| Compound | System | Method | Remark | Result |
|---|---|---|---|---|
| hydrogen-passivated germanium (110) surface outside the reaction site | reaction H2Se(g) → SeH* + H* (dissociative adsorption) at two bonded surface atoms (bare Ge and bare Ge), A = 1.36 nm² per surface cell | RPBE//r2SCAN+rVV10 | r2SCAN+rVV10 missed its lab check on barriers | activation energy from the adsorbed state 0.27 eV; energy of the transition state above the separated reactants 0.16 eV; reverse activation energy 1.34 eV |
| clean Ge(001)-(2×1) surface | reaction B (second layer) + Ge (top layer) → B (top layer) + Ge (second layer) (direct exchange between the top two layers; the two bonded atoms swap places directly, with no adatom or vacancy to help), A = 2.56 nm² per surface cell | r2SCAN+rVV10 | not checked against measurements; a bare dimer is flat rather than buckled in some state | activation energy 2.13 eV; reverse activation energy 1.92 eV |
| Si(111) with a full layer of H, one on each top Si atom | etch step (*Si)SiF3 + H2O2(g) → *Si(OH) + SiF3(OH)(g) (H2O2 breaking the last Si-Si back bond; once the site has reacted with 2 HF), surface area of 1.15 nm² per cell | RPBE//r2SCAN+rVV10 | r2SCAN+rVV10 missed its lab check on barriers; a lower path may exist | activation energy from the adsorbed state 0.92 eV; ΔE_TS (relative to the separated reactants) 1.00 eV; E_TS − E_products(ads) 5.96 eV; effective barrier including desorption, defined as the largest rise from any state to a later state 1.00 eV |
| bare TiN(100) | reaction ZnEt2 → C4H9Zn* + H* (by C-H scission, on the surface's metal atoms; ZnEt2 = diethylzinc), 1.16 nm² cell | RPBE//r2SCAN+rVV10 | r2SCAN+rVV10 missed its lab check on barriers | activation barrier from the adsorbed state 1.92 eV; saddle-point energy relative to the isolated reactants 2.25 eV |